DFT results

compound & symmetry & functional & result \\
\hline
Zn(VO)2(PO4)2 & Fdd2 & r²SCAN+U & oxygen 2p occupation number per atom 5.0; occupied O 2p band centre relative to the VBM -3.87 eV \\
Ba1 Bi1 Eu1 O6 Sr1 & P$\bar{1}$ & DFT (r2SCAN) & bismuth 6s occupation number per atom 1.0; occupied Bi 6s band centre relative to the VBM -8.83 eV; bismuth 6p occupation number per atom 1.1; occupied Bi 6p band centre relative to the VBM -4.21 eV; oxygen 2p occupation number per atom 5.1; occupied O 2p band centre relative to the VBM -2.11 eV \\
In1 Pd8 Sb2 & C2/m & DFT (r2SCAN) & antimony 5s occupation number per atom 1.6; DOS-weighted average of E − E$_F$ over occupied Sb 5s states -10.09 eV; antimony 5p occupation number per atom 3.1; DOS-weighted average of E − E$_F$ over occupied Sb 5p states -4.43 eV \\
Pd8Ga2S & C2/m & DFT (r2SCAN) & palladium 4d occupation number per atom 9.3; DOS-weighted average of E − E$_F$ over occupied Pd 4d states -2.86 eV; gallium 4s occupation number per atom 1.2; DOS-weighted average of E − E$_F$ over occupied Ga 4s states -7.16 eV; gallium 4p occupation number per atom 2.0; DOS-weighted average of E − E$_F$ over occupied Ga 4p states -3.87 eV \\
Au1 La1 O3 & Pbcm & DFT (r2SCAN) & lanthanum 5d occupation number per atom 1.1; occupied La 5d band centre relative to the VBM -2.88 eV; lanthanum 4f occupation number per atom 0.2; occupied La 4f band centre relative to the VBM -1.66 eV; gold 5d occupation number per atom 8.7; occupied Au 5d band centre relative to the VBM -4.03 eV \\
Ca1 Eu1 Pb2 & P4/mmm & DFT (r2SCAN) & lead 6p occupation number per atom 3.0; DOS-weighted average of E − E$_F$ over occupied Pb 6p states -1.91 eV \\
C12H10N4O2 & P21/c & r²SCAN+rVV10 & nitrogen 2p occupation number per atom 3.6; occupied N 2p band centre relative to the VBM -4.49 eV \\
Al1 In1 N2 V4 & P$\bar{6}$m2 & DFT (r2SCAN) & vanadium 3d occupation number per atom 3.8; DOS-weighted average of E − E$_F$ over occupied V 3d states -2.47 eV; indium 5s occupation number per atom 1.0; DOS-weighted average of E − E$_F$ over occupied In 5s states -6.53 eV; indium 5p occupation number per atom 2.3; DOS-weighted average of E − E$_F$ over occupied In 5p states -4.01 eV \\
Cs1 O8 S2 Sb1 & P2$_1$2$_1$2$_1$ & DFT (r2SCAN) & cesium 5p occupation number per atom 6.0; occupied Cs 5p band centre relative to the VBM -5.40 eV; antimony 5s occupation number per atom 1.7; occupied Sb 5s band centre relative to the VBM -5.71 eV; antimony 5p occupation number per atom 1.4; occupied Sb 5p band centre relative to the VBM -4.48 eV \\
Bi3 Pd12 Y1 & P4/mmm & DFT (r2SCAN) & bismuth 6p occupation number per atom 3.0; DOS-weighted average of E − E$_F$ over occupied Bi 6p states -4.72 eV \\
Ba3 Sn3 Zn1 & C2/m & DFT (r2SCAN) & barium 5p occupation number per atom 6.0; DOS-weighted average of E − E$_F$ over occupied Ba 5p states -14.31 eV; zinc 3d occupation number per atom 10; DOS-weighted average of E − E$_F$ over occupied Zn 3d states -7.60 eV; tin 5s occupation number per atom 1.7; DOS-weighted average of E − E$_F$ over occupied Sn 5s states -7.27 eV \\
Ba1 Ge2 In2 & Pnma & DFT (r2SCAN) & germanium 4s occupation number per atom 1.4; DOS-weighted average of E − E$_F$ over occupied Ge 4s states -8.70 eV; germanium 4p occupation number per atom 3.2; DOS-weighted average of E − E$_F$ over occupied Ge 4p states -2.81 eV \\
As2 Bi1 P3 Y6 & C2/m & DFT (r2SCAN) & yttrium 4d occupation number per atom 1.9; bismuth 6s occupation number per atom 1.6; DOS-weighted average of E − E$_F$ over occupied Bi 6s states -10.64 eV; bismuth 6p occupation number per atom 3.8; DOS-weighted average of E − E$_F$ over occupied Bi 6p states -1.94 eV; arsenic 4s occupation number per atom 1.5 \\
Fe1 H2 O10 P3 & P2$_1$/c & r²SCAN+U & oxygen 2p occupation number per atom 5.0; occupied O 2p band centre relative to the VBM -3.01 eV \\
Cl1 Lu1 O3 Se1 & Pnma & DFT (r2SCAN) & chlorine 3p occupation number per atom 5.5; occupied Cl 3p band centre relative to the VBM -1.24 eV; oxygen 2p occupation number per atom 4.9; occupied O 2p band centre relative to the VBM -2.52 eV \\
La1 Rh3 Sb1 & Imma & DFT (r2SCAN) & lanthanum 5d occupation number per atom 2.1; DOS-weighted average of E − E$_F$ over occupied La 5d states -2.83 eV; lanthanum 4f occupation number per atom 0.3; DOS-weighted average of E − E$_F$ over occupied La 4f states -1.87 eV; rhodium 4d occupation number per atom 8.4; DOS-weighted average of E − E$_F$ over occupied Rh 4d states -2.41 eV \\
CaCu5-type EuCu$_5$ & - & DFT (r2SCAN) & europium 5d occupation number per atom 2.1; DOS-weighted average of E − E$_F$ over occupied Eu 5d states -3.21 eV; europium 4f occupation number per atom 6.8; DOS-weighted average of E − E$_F$ over occupied Eu 4f states -0.34 eV; copper 3d occupation number per atom 9.8; DOS-weighted average of E − E$_F$ over occupied Cu 3d states -3.17 eV \\
Na1 O13 Ti8 & P1 & r²SCAN+U & titanium 3d occupation number per atom 2.1; occupied Ti 3d band centre relative to the VBM -3.95 eV; oxygen 2p occupation number per atom 5.0; occupied O 2p band centre relative to the VBM -5.23 eV \\
Au1 K2 S4 V1 & Fddd & r²SCAN+rVV10 & potassium 3p occupation number per atom 6.0; occupied K 3p band centre relative to the VBM -14.10 eV; gold 5d occupation number per atom 9.4; occupied Au 5d band centre relative to the VBM -4.36 eV; vanadium 3d occupation number per atom 3.8; occupied V 3d band centre relative to the VBM -3.06 eV \\
Al2 Se1 Te2 & Imm2 & r²SCAN+rVV10 & aluminum 3p occupation number per atom 1.8; tellurium 5s occupation number per atom 1.7; occupied Te 5s band centre relative to the VBM -11.02 eV; tellurium 5p occupation number per atom 4.3; occupied Te 5p band centre relative to the VBM -2.47 eV; selenium 4p occupation number per atom 4.6 \\
CaVSiO5 & C2/c & r²SCAN+U & vanadium 3d occupation number per atom 2.9; occupied V 3d band centre relative to the VBM -3.59 eV; silicon 3p occupation number per atom 0.9; occupied Si 3p band centre relative to the VBM -5.21 eV; oxygen 2p occupation number per atom 5.1; occupied O 2p band centre relative to the VBM -3.66 eV \\
C10H10Br6CuN2 & P-1 & r²SCAN+rVV10 & nitrogen 2p occupation number per atom 3.2; occupied N 2p band centre relative to the VBM -7.27 eV; hydrogen 1s occupation number per atom 0.6; occupied H 1s band centre relative to the VBM -6.64 eV; copper 3d occupation number per atom 9.4; occupied Cu 3d band centre relative to the VBM -1.89 eV \\
C$_5$H$_7$N$_3$S & P2$_1$/c & r²SCAN+rVV10 & carbon 2p occupation number per atom 2.7; occupied C 2p band centre relative to the VBM -5.06 eV; hydrogen 1s occupation number per atom 0.7; occupied H 1s band centre relative to the VBM -5.47 eV; nitrogen 2p occupation number per atom 3.7; occupied N 2p band centre relative to the VBM -3.86 eV \\
Al1 Ga9 In2 & P4/mmm & DFT (r2SCAN) & indium 5s occupation number per atom 1.2; DOS-weighted average of E − E$_F$ over occupied In 5s states -4.58 eV; indium 5p occupation number per atom 1.6; DOS-weighted average of E − E$_F$ over occupied In 5p states -3.74 eV; gallium 4s occupation number per atom 1.2; DOS-weighted average of E − E$_F$ over occupied Ga 4s states -5.54 eV \\
Ca1 Mn1 Sr1 Te3 & Cmcm & r²SCAN+rVV10 & manganese 3d occupation number per atom 5.4; occupied Mn 3d band centre relative to the VBM -2.85 eV; tellurium 5s occupation number per atom 1.8; occupied Te 5s band centre relative to the VBM -10.25 eV; tellurium 5p occupation number per atom 5.2; occupied Te 5p band centre relative to the VBM -1.76 eV \\
Ga3 La1 Pd2 & P6/mmm & DFT (r2SCAN) & gallium 4s occupation number per atom 1.0; DOS-weighted average of E − E$_F$ over occupied Ga 4s states -6.81 eV; gallium 4p occupation number per atom 2.2; DOS-weighted average of E − E$_F$ over occupied Ga 4p states -3.33 eV \\
Al1 Cu2 In1 S2 Se2 & P1 & DFT (r2SCAN) & copper 3d occupation number per atom 9.8; occupied Cu 3d band centre relative to the VBM -1.63 eV; indium 5s occupation number per atom 1.0; occupied In 5s band centre relative to the VBM -6.92 eV; indium 5p occupation number per atom 1.5; aluminum 3p occupation number per atom 1.6 \\
Rb3PbCl5 & Pnma & r²SCAN+rVV10 & rubidium 4p occupation number per atom 6.0; occupied Rb 4p band centre relative to the VBM -8.69 eV; lead 6s occupation number per atom 1.9; occupied Pb 6s band centre relative to the VBM -5.62 eV; lead 6p occupation number per atom 1.3; chlorine 3p occupation number per atom 5.7 \\
Au3 Li3 Zn2 & Immm & DFT (r2SCAN) & gold 5d occupation number per atom 9.8; DOS-weighted average of E − E$_F$ over occupied Au 5d states -4.88 eV; zinc 3d occupation number per atom 10; DOS-weighted average of E − E$_F$ over occupied Zn 3d states -7.76 eV \\
H2 O4 Ra1 Sn2 & P2$_1$/m & r²SCAN+rVV10 & tin 5s occupation number per atom 1.4; occupied Sn 5s band centre relative to the VBM -4.50 eV; tin 5p occupation number per atom 1.4; occupied Sn 5p band centre relative to the VBM -2.86 eV; oxygen 2p occupation number per atom 5.1; occupied O 2p band centre relative to the VBM -3.54 eV \\
Cd6 O8 Ti1 & Fm$\bar{3}$m & DFT (r2SCAN) & cadmium 4d occupation number per atom 9.9; occupied Cd 4d band centre relative to the VBM -6.94 eV; titanium 3d occupation number per atom 1.9; occupied Ti 3d band centre relative to the VBM -3.41 eV; oxygen 2p occupation number per atom 5.2; occupied O 2p band centre relative to the VBM -2.39 eV \\
Ag1 Cl6 Li2 Ni1 & P1 & r²SCAN+U & silver 4d occupation number per atom 9.5; occupied Ag 4d band centre relative to the VBM -2.98 eV; nickel 3d occupation number per atom 8.3; occupied Ni 3d band centre relative to the VBM -3.33 eV; chlorine 3p occupation number per atom 5.6; occupied Cl 3p band centre relative to the VBM -2.05 eV \\